DFT results

Compound; Space group; System; Method; Remark; Result
hydroxylated α-Al2O3(0001), with 15.3 bridging OH per nm²; -; "band of the antisymmetric Si-C stretch of CH3 bonded to Si (mixed with the rock of CH3 bonded to Si; 2 modes per cell) at the reacting site after the step O-H* + SiMe3Cl → O-SiMe3* + HCl, 1.4 nm² cell"; DFT-PBEsol; "not checked against measurements; the product may have lower forms"; out-of-plane IR intensity per cell 1.3 km/mol
the gas-phase reaction CH3C(CH2)CCH → CH2C(CH2)CCH + H; -; -; rev-vdW-DF2//PBE0-D3(BJ); not checked against measurements; ΔH_rxn at 298 K 368.0 kJ mol⁻¹
rutile germanium dioxide; P4_2/mnm, No. 136; point defect As_{O}; r2SCAN with HSE06 band edges; "an unsure finite-size correction; the host's gap may be too narrow; this method missed its lab check"; "(5+/3+) defect level above the top of the valence band 1.83 eV; (5+/3+) defect level below the bottom of the conduction band 1.92 eV; (3+/+) defect level above the top of the valence band 2.52 eV; (3+/+) defect level below the bottom of the conduction band 1.23 eV"
iPrOH adsorbed on bare RuAl(110); -; coverage 1.00 per nm², intact; r2SCAN+rVV10; this method missed its lab check; adsorption energy (negative if bound) -1.01 eV